clean Cu(111), surface Cu atom (bonded to 9 Cu, and to Sn of the adsorbate; level with the adsorbate-free surface's top heavy atom; one of 2 alike) beside reacted SnCl4 (split into Cl2Sn (on Cu) and 2 × Cl (on Cu)), coverage = 1.14/nm2
functional: RPBE ΔSCF on r²SCAN+rVV10 geometries
remark: its lab check passed, but had no case like this; other products may be lower
core-level Cu 2p3/2 binding energy (from the Fermi level, calibrated to one measured line): 932.89 eV
core-level Cu 2p3/2 binding-energy shift (relative to the substrate's own line): 0.08 eV